crystal	symmetry	case	functional	result
Ce2GaAl4Si	Amm2	-	optB86b-vdW	enthalpy of formation -0.5 eV atom⁻¹
ReMoPAs3	Cm	-	HISS	near-Fermi-level density of states (DOS, window half-width ≈ 0.2 eV) 0.366 states/eV per atom
CaFe2C2	I4/mmm	4 GPa	DFT-PBEsol	near-Fermi-level density of states (DOS, window half-width ≈ 0.2 eV) 0.558 states/eV per atom
Sc4P3Bi	Pm-3m	same cell size and shape as Y4P3Bi	MACE-MPA-0 (machine-learned potential)	isotropic aggregate VP 4.160 km s⁻¹; transverse elastic wave velocity in the polycrystal 2.623 km s⁻¹; ΘD (elastic) 293.6 K
VNi2Si3	I-42d	-	v2-sregTM	near-Fermi-level density of states (DOS, window half-width ≈ 0.4 eV) 0.507 states/eV per atom; spin polarization P close to the Fermi level 41.34 %; highest spin magnetic moment among all atomic sites 0.727 μ_B
Sr2Zr2N5	P4/mmm	-	r2SCAN+rVV10	near-Fermi-level density of states (DOS, window half-width ≈ 0.2 eV) 0.512 states/eV per atom
Sr4Al5Ga	Amm2	-	DFT-HSE06	near-Fermi-level density of states (DOS, window half-width ≈ 0.2 eV) 0.490 states/eV per atom
LaNiSnSi	Cmcm	-	DFT-r2SCAN	cell parameter a 4.305 angstrom; unit-cell edge length b 17.77 angstrom; cell parameter along the c axis 4.347 angstrom; theoretical density 6.881 g cm⁻³; ⟨dNN⟩ 2.612 angstrom; smallest first-neighbour distance of silicon 2.373 angstrom
YIr2P2	P4/nmm	-	SevenNet-l3i5 (machine-learned potential)	elastic constant C44 49.86 GPa; VRH Poisson's ratio 0.382; isotropic aggregate VP 4.741 km s⁻¹; transverse elastic wave velocity in the polycrystal 2.071 km s⁻¹; ΘD (elastic) 274.6 K
GST124 (GeSb2Te4)	-	2D sheet, uniaxially strained by +1% along a shortest lattice vector	MACE-MPA-0 (machine-learned potential)	strain energy per atom 0.410 meV atom⁻¹; σ2D (uniaxial, tensile positive) 0.566 N/m
Co3Cu5	P4mm	-	DFT-r2SCAN	enthalpy of formation 0.1 eV atom⁻¹
ScSbSe3	P21/m	-	HSE06+D3	effective mass of electrons 0.59 m_e